formula, space group, system, theory, remark, net spin moment of the cell [μB], largest spin moment on one atom [μB]
RbSn₂AsBr₂, "P-6m2, No. 187", "Se-on-Br substitution (SeBr), 1/8 substitution", r²SCAN+rVV10, "doubtful: the moment doesn't fit the electron count, so bands are partly filled on this k-mesh", 0.564, 0.055